rev-vdW-DF2 run on PdSeS(010) in Pca2_1, 17.6 Å thick film (remark: doubtful: it includes the strain energy of another functional's geometry) finished: specific surface energy = 0.74 J m-2
PET-MAD-S 1.6 (machine-learned potential) run on SnGe4Se2Te3 in Cm, (010) surface, 4.1 Å film finished: specific surface energy = 0.22 J m-2
GGA-PBE run on LaYAl6 in P-6m2, (11-20) surface, 16.1 Å film (remark: doubtful: it includes the strain energy of another functional's geometry) finished: specific surface energy = 1.24 J m-2
rev-vdW-DF2 run on AgCu2Sn intermetallic in P-6m2, (11-20) surface plane, 8.1 Å thick film (remark: doubtful: it includes the strain energy of another functional's geometry) finished: specific surface energy = 0.95 J m-2
PET-OMAD-S (machine-learned potential) run on ZnSiAsBi(11-20) in R3m, 8.3 Å thick film finished: specific surface energy = 0.56 J m-2
DFT-LDA run on lead silicide (Pb3Si5) in R3m, (11-20) surface plane, 10.7 Å thick film (remark: doubtful: it includes the strain energy of another functional's geometry) finished: specific surface energy = 0.92 J m-2
DFT-LDA run on ordered SnS0.5Te0.5(010) in Cm, 6.4 Å thick film (remark: doubtful: it includes the strain energy of another functional's geometry) finished: specific surface energy = 0.58 J m-2
GGA-PBE run on Pd in Fm-3m, (111) surface, 9.1 Å film finished: specific surface energy = 1.35 J m-2 [measured: Pd (fcc, Fm-3m): mean surface energy = 2.1 J/m²]
SevenNet-l3i5 (machine-learned potential) run on FeCu3 in P4/mmm, (110) surface, 7.2 Å film finished: specific surface energy = 1.67 J m-2
DFT-LDA run on zinc-blende niobium(III) nitride(110), 16.8 Å thick film (remark: doubtful: it includes the strain energy of another functional's geometry) finished: specific surface energy = 0.93 J m-2
BLYP run on lithium rhodium arsenide (LiRh2As) in Fm-3m, (110) surface plane, 10.3 Å thick film finished: specific surface energy = 0.62 J m-2
revPBE+D3(BJ) run on GaAl2PAs2 in Imm2, (010) surface, 6.0 Å film finished: specific surface energy = 1.21 J m-2
GGA-PBE run on AlBN2 in Cm, (010) surface, 5.3 Å film finished: specific surface energy = 1.66 J m-2
SevenNet-0 (machine-learned potential) run on Ga3PAsSb in P3m1, (11-20) surface, 6.1 Å film finished: specific surface energy = 0.48 J m-2
GGA-PBEsol run on Al3P2As(010) in Imm2, 5.9 Å thick film finished: specific surface energy = 1.03 J m-2
GGA-PBEsol run on ordered Ta0.5Nb0.5P(11-20) in P-6m2, 9.9 Å thick film finished: specific surface energy = 2.74 J m-2
PET-OMat-S (machine-learned potential) run on yttrium aluminum silicide (YAlSi) in Cmcm, (110) surface plane, 7.5 Å thick film finished: specific surface energy = 1.34 J m-2
r²SCAN+rVV10 run on GeSiN2O(010) in Cm, 4.5 Å thick film finished: specific surface energy = 2.39 J m-2
GGA-PBEsol run on ordered In0.5Ga0.5P0.5As0.5(11-20) in P3m1, 4.1 Å thick film (remark: doubtful: it includes the strain energy of another functional's geometry) finished: specific surface energy = 0.50 J m-2
GGA-PBEsol run on ordered LiTa0.5Nb0.5O3(11-20) in R-3, 10.4 Å thick film (remark: doubtful: it includes the strain energy of another functional's geometry) finished: specific surface energy = 1.06 J m-2
optB88-vdW run on HfTa2C3 in Immm, (010) surface, 6.7 Å film (remark: doubtful: it includes the strain energy of another functional's geometry) finished: specific surface energy = 1.89 J m-2
GGA-PBE run on ordered Cs0.8Rb0.2F(010) in C2/m, 8.5 Å thick film finished: specific surface energy = 0.23 J m-2
PET-MAD-S 1.6 (machine-learned potential) run on ZrVP in Pnma, (001) surface, 11.7 Å film finished: specific surface energy = 2.44 J m-2
DFT-LDA run on nickel monosilicide(001) in Pmmn, 14.0 Å thick film (remark: doubtful: it includes the strain energy of another functional's geometry) finished: specific surface energy = 2.23 J m-2